| Formula | Space group | System | Method | Remark | Bulk modulus B_0 [GPa] |
|---|---|---|---|---|---|
| CrPbF6 | I4/m | - | MACE-MPA-0 (machine-learned potential) | doubtful | 32 |
| In2Ga2BAs5 | C2 | - | PET-OMAD-S+D3(BJ) (machine-learned potential) | - | 73 |
| AuSbTe | C2/c | - | PET-OMAD-S (machine-learned potential) | doubtful: it relaxed to a cell whose proportions differ from the given one's by over 8% | 38 |
| SnZr3N | Cmcm | at the lattice parameters of Ti3SnN | r2SCAN | - | 320 |
| NiPtFeSi3 | Pmm2 | - | PET-OMat-S (machine-learned potential) | - | 170 |
| Sr4SO3 | P-43m | - | MACE-MPA-0 (machine-learned potential) | - | 46 |
| Sn2InPd4Sb | Pmm2 | at the lattice parameters of Ni4InSn2Sb | PET-OMat-S (machine-learned potential) | - | 193 |
| Al5NiNbTa | Pmm2 | - | r2SCAN | - | 144 |
| Ti2Ir2Co2CdGa | P-4m2 | on the lattice of Ti2Ir2Co2ZnGa | PET-OMat-S (machine-learned potential) | - | 248 |
| Pt3Sc2Ca | P4/mmm | - | PBEsol | - | 112 |
| Ge3O4 | Pbam | - | r2SCAN | - | 78 |
| CuCo8 | I4/mmm | - | PBEsol | - | 231 |
| B11 AgTi | P4/nmm | - | r2SCAN | - | 115 |
| Os2LuGe2 | I4/mmm | - | MACE-MPA-0 (machine-learned potential) | - | 162 |
| AlZrHf | P63/mmc | - | HSE06 | - | 113 |
| AuYSrSe3 | Cmcm | - | PET-OMAD-S (machine-learned potential) | - | 50 |
| AlPtCuTi | F-43m | - | PBEsol | - | 180 |
| HfGaS2 | R-3m | - | MACE-MPA-0 (machine-learned potential) | - | 21 |
| Hf3Sn | Pm-3m | - | r2SCAN | - | 118 |
| AgFe2S4 | Fd-3m | - | SevenNet-0 (machine-learned potential) | not the ground state | 103 |
| GaBiCl6 | R-3 | - | r2SCAN | - | 30 |
| NpF3 | P63/mmc | - | SevenNet-0 (machine-learned potential) | - | 114 |
| SnY4AsS2 | P2/m | - | PET-OMAD-S (machine-learned potential) | - | 76 |
| Zn5HgSe3Te3 | P3m1 | - | SevenNet-l3i5 (machine-learned potential) | - | 46 |